Calculated properties

With DFT-PBEsol, we obtain for Si3Ge3N8 [C2, #5] a CBM effective mass of 0.37 m₀.
Calculations on the (100) surface of Ir2NiSi6 [Immm] (3.9 Å film) with RPBE (remark: doubtful: it includes the strain energy of another functional's geometry) yield a surface energy γ of 1.30 J/m^2.
Calculations on B at the C position in HfZrC2 [R-3m, #166] (site fraction 1/14) with DFT-PBEsol yield an energy of substitution of 1.10 eV.
With DFT (LDA), we obtain for a 2D sheet of WMoS2Se2 [Pm, #6] (number of layers: 1) a CBM effective mass of 0.43 m₀.
With DFT-PBEsol, we obtain for the (010) surface of Ru2PAs [Pmc21, #26] (film thickness 12.9 Å) an electron work function of 3.99 eV.
As measured, ZnS (P63mc) has a band gap of 3.83 eV (8H). With HSE06@PBE, we obtain for 8H-zinc sulphide [P63mc, #186] a theoretical largest gap near EF of 3.191 eV and a theoretical E_LUMO − E_HOMO of 3.191 eV.
Calculations on InGaO3 [R3c, #161] with DFT-r2SCAN yield an elastic constant C44 of 71.11 GPa, a Poisson's ratio (Voigt–Reuss–Hill average) of 0.309, a speed of sound (longitudinal, polycrystalline) of 6.479 km/s, a speed of sound (shear waves, polycrystal) of 3.407 km/s and an elastic Debye temperature θD of 510.1 K.
With DFT (LDA), we obtain for GeSiC [P3m1, #156] a theoretical band-gap energy of 0.00 eV.
With rSCAN, we obtain for a neutral vacancy on the Li sublattice in LiC [Immm, #71] (supercell of 32 atoms) a total magnetization of the cell of 1 Bohr magnetons and a largest atomic spin magnetic moment of 0.058 Bohr magnetons.
Calculations on Ti4Fe8SnC3 [Pm-3m] with DFT (LDA) yield a theoretical density of 8.082 g/cm^3, a mean nearest-neighbour distance of 2.316 Å, a cell parameter a of 5.462 Å, an average distance from Sn to its 8 nearest neighbors of 2.465 Å and an average distance from C to its 8 nearest neighbors of 2.334 Å.
With DFT-PBE, we obtain for a neutral vacancy on the N sublattice (site 4 of 8) in GeSi5N8 [Pm, #6] (28-atom supercell, referenced to the pure elements) (remark: doubtful: it includes the strain energy of another functional's geometry) a formation energy of 2.86 eV.
With r²SCAN+D3(BJ), we obtain for a neutral Al-on-Ga antisite defect in CuAu-ordered AlGaAs2 (32-atom supercell, referenced to the pure elements) (remark: doubtful: it includes the strain energy of another functional's geometry) a formation energy of -0.33 eV.
With rigid-ion Morse (force field), we obtain for MgZnSiGeO6 [R3, #146] a Hill shear modulus of 86.40 GPa, an E_VRH of 225.5 GPa, an elastic constant C11 of 382.7 GPa, an elastic constant C12 of 160.5 GPa, an elastic constant C13 of 84.64 GPa and an elastic constant C33 of 328.8 GPa.
Calculations on ZrTi3Mo4Si8 [C2, #5] with DFT-PBEsol yield an electronic density of states near the Fermi level (within about 0.4 eV) of 0.606 states/eV per atom.
With DFT-HSE06, we obtain for the (100) surface of theta-aluminum oxide (film thickness 17.4 Å) an ionization energy of 8.13 eV.
In experiments on undoped Si3N4 (amorphous), the band gap is 5.0 eV (298 K). With DFT-PBEsol, we obtain for Ce substituting for Si in willemite-II Si3N4 [I-43d] (1 in 24) a theoretical largest gap near EF of 1.544 eV and a theoretical E_LUMO − E_HOMO of 1.544 eV.
With DFT-PBE, we obtain for the (100) surface of ScNbSi2 [Pmn21, #31] (film thickness 7.4 Å) an electron work function of 3.84 eV.
With DFT-PBE, we obtain for the (11-20) surface of TiW2 [P-3m1, #164] (film thickness 8.9 Å) an electronic density of states near the Fermi level (within about 0.2 eV) of 1.055 states/eV per atom.
Calculations on CoNiAl2 [P21, #4] with DFT-PBEsol yield an average volume per atom of 11.9 Å3/atom.
Calculations on Pb at the Li position (site 2 of 2) in monoclinic lithium zirconate (site fraction 1/12) with PET-OMat-S (machine-learned potential) yield an energy of substitution of 5.19 eV.
Calculations on Ti5NiBPb2 [Amm2, #38] with DFT-PBE yield an electronic density of states near the Fermi level (within about 0.4 eV) of 1.058 states/eV per atom, a near-EF spin polarization of -5.96 % and a largest atomic spin magnetic moment of 0.376 Bohr magnetons.
Calculations on the (11-20) surface of Ti2CO [R-3m] (7.5 Å film) with RPBE yield an electron work function of 2.70 eV.
With rev-vdW-DF2, we obtain for GaCCl [P-3m1, #164] an electronic density of states near the Fermi level (within about 0.4 eV) of 0.128 states/eV per atom.
Calculations on alumotantite (aluminum tantalate) with PBE0@PBE yield a theoretical band-gap energy of 5.98 eV.
Calculations on Zn at the Ag position in AgAl6 [C2/m, #12] (site fraction 1/4) with PET-OMat-S (machine-learned potential) yield an energy of substitution of 0.03 eV.
With Stillinger-Weber (force field), we obtain for HgZnSSe [P3m1, #156] an elastic constant C44 of 25.63 GPa, a Poisson's ratio (Voigt–Reuss–Hill average) of 0.323, a speed of sound (longitudinal, polycrystalline) of 4.077 km/s, a speed of sound (shear waves, polycrystal) of 2.083 km/s and an elastic Debye temperature θD of 240.9 K.
With DFT (LDA), we obtain for In at the Mg position in spinel magnesium gallate (site fraction 1/4) a cell parameter a of 8.363 Å, a mean dopant–neighbour distance over the 4 closest atoms of 2.072 Å and a change in average atomic volume of 3.756 %.
With MACE-MPA-0 (machine-learned potential), we obtain for the (110) surface of full-Heusler TiFe2Sn (film thickness 6.3 Å) a surface energy γ of 1.83 J/m^2.
With DFT-r2SCAN, we obtain for a neutral vacancy on the N sublattice (site 3 of 3) in Zr3CN2 [P-1, #2] (supercell of 24 atoms) an electronic density of states near the Fermi level (within about 0.4 eV) of 0.291 states/eV per atom.
Calculations on a 2D sheet of Sb2SeTe2 [R3m, #160] (2L) with rev-vdW-DF2 (remark: doubtful) yield an ionization energy of 4.72 eV.
With HSE06@PBE, we obtain for a 2D sheet of Au2WS4 [P-42m, #111] (3L) a theoretical smallest valence-to-conduction band gap at the same k-point of 1.782 eV.
Calculations on the neutral Mg self-interstitial in Mg4AlSb [R-3m, #166] (supercell of 24 atoms) with BLYP (remark: doubtful) yield an electronic density of states near the Fermi level (within about 0.4 eV) of 0.268 states/eV per atom.